Simulation summary

crystal & symmetry & system & method & remark & result \\
\hline
diamond cubic Si & Fd-3m & In on Si's site next to Sn on Si's site, charge 0, spin 1/2, about C3v symmetry, nucleus: Si with 4 Si at 2.34 to 2.36 Å, 7.87 Å from the atom with the most spin, mean of 3 alike & r²SCAN on HSE06 geometries & - & site spin magnetisation (Voronoi-cell integration) 0.013 electrons \\
4H-SiC & P63mc & Cl on C's site next to a vacancy of Si, 4H polytype, charge +1, spin 1, on the hexagonal site of Si and the quasi-cubic site of C, about Cs symmetry, nucleus: Si with 4 C at 1.83 to 1.91 Å, 1.83 Å from the atom with the most spin, mean of 4 alike & DD-PBE0 on HSE06 geometries & - & site spin magnetisation (Voronoi-cell integration) 0.011 electrons \\
β-Si3N4 & P63/m & Ge on Si's site next to a vacancy of Si, charge -1, spin 1/2, about C1 symmetry, nucleus: Si with 4 N at 1.69 to 1.74 Å, 1.69 Å from the atom with the most spin & PBEsol on HSE06 geometries & - & site spin magnetisation (Voronoi-cell integration) 0.011 electrons \\
monoclinic HfO2 & P21/c & F on O's site next to interstitial F, charge +1, spin 1/2, on the O site with 3 Hf at a mean 2.08 Å, about C1 symmetry, nucleus: F with 1 O at 2.13 Å, 3 Hf at 2.22 to 2.47 Å and 1 F at 2.29 Å, part of the defect, 2.13 Å from the atom with the most spin & HSE06 & a lower, rearranged state exists & site spin magnetisation (Voronoi-cell integration) 0.076 electrons; PAW-sphere s spin population of the atom 0.004 electrons; p-orbital spin population in the atom's PAW sphere 0.070 electrons \\